Calculated properties

| crystal | symmetry | case | theory | vacuum work function [eV] |
|---|---|---|---|---|
| Ti4GeN3 | P63/mmc | (10-12) surface | DFT-r2SCAN | 3.31 |
| ReMn₂B(112) slab | Cmcm | - | DFT-r2SCAN | 4.57 |